Computed values

| Crystal | Space group | Functional | Remark | Electron effective mass [electron masses] |
|---|---|---|---|---|
| CsHSe | P2<sub>1</sub>/m | SG4 | - | 0.35 |
| Cs<sub>2</sub>RbP | Fm-3m | LDA | doubtful: the gap is so narrow that the bands may be inverted | 0.14 |
| tripotassium vanadate | Imm2 | r²SCAN | - | 0.70 |
| PSeCl | P2<sub>1</sub>/m | optB88-vdW | - | 0.51 |
| BaHN | I4mm | AM05 | doubtful | 0.43 |
| KInH2 | Cmcm | r²SCAN | - | 0.13 |
| Ca<sub>2</sub>AsCl | P4/mmm | MS0 | - | 0.28 |
| Zn<sub>4</sub>MgS<sub>5</sub> | I-4m2 | r²SCAN | - | 0.21 |
| AgYTe<sub>2</sub> | P2/m | HSE | - | 0.39 |
| ZnMgSe<sub>2</sub> | I-42d | r²SCAN | - | 0.18 |
| AuCuBeSiSe<sub>4</sub> | I-4 | r²SCAN | - | 0.13 |
| BeK<sub>2</sub>Cs<sub>2</sub>As<sub>2</sub> | R-3m | r²SCAN | - | 0.29 |
| ZnCd<sub>3</sub>Mg<sub>2</sub>Te<sub>6</sub> | C222 | LDA | - | 0.09 |
| SnSr<sub>2</sub> | Fm-3m | HLE16 | - | 0.94 |
| PtRbCsH<sub>2</sub> | R3m | TM | - | 0.71 |
| BaCsCO<sub>3</sub>F | P-6m2 | r²SCAN | - | 0.54 |
| Mg<sub>4</sub>STe<sub>3</sub> | R3m | r²SCAN+SOC | - | 0.26 |
| CaSn2Se3 | P-3m1 | GGA-PBEsol | doubtful: the gap is so narrow that the bands may be inverted | 0.12 |
| RbMg<sub>4</sub>P<sub>2</sub>Bi | P4/mmm | r²SCAN | - | 0.37 |
| Mg<sub>3</sub>Rb<sub>2</sub>GeP<sub>4</sub> | C222 | EV93 | - | 0.52 |
| InYSe<sub>3</sub> | P3m1 | mBEEF | - | 0.20 |
| Al<sub>5</sub>P<sub>2</sub>As<sub>3</sub> | I-4m2 | r²SCAN | doubtful | 0.33 |
| SnCr<sub>2</sub>MgO<sub>6</sub> | R3 | HSE | - | 1.48 |
| V<sub>2</sub>MgBr<sub>6</sub> | C2/m | HSE06+D3(BJ) | not the ground state; doubtful | 0.84 |